Simulation summary

m-HfO2, In_{Hf}–Vac_{O} center, charge +2, spin 1/2, on the O site with 3 Hf at a mean 2.08 Å, about C1 symmetry, nucleus: O with 2 Hf at 2.03 to 2.16 Å and 1 In at 2.12 Å, 2.67 Å from the atom with the most spin
functional: PBEsol on HSE06 geometries
isotropic part of the ¹⁷O hyperfine tensor: -8.28 MHz
anisotropic ¹⁷O hyperfine coupling constant b (A∥ = a + 2b): -15.5 MHz
C_Q(¹⁷O): -2.59 MHz
local spin population from Voronoi analysis: 0.096 electrons